{"compound": "TaWGe", "space_group": "P-62m", "method": "MS-B86bl", "remark": "doubtful: it includes the strain energy of another functional's geometry", "formation energy from the elements [eV per atom]": -0.18}
{"compound": "TiPtGe", "space_group": "P-43m", "method": "r2SCAN+rVV10", "remark": "doubtful: it includes the strain energy of another functional's geometry", "formation energy from the elements [eV per atom]": -0.63}
{"compound": "Fe4Co2PdNi", "space_group": "P4mm", "method": "GGA-PBEsol", "volume [A^3/atom]": 11.5}
{"compound": "Li7Cu", "space_group": "C2/m", "method": "MS-PBEl", "density of states within about 0.2 eV of the Fermi energy [states/eV per atom]": 0.417}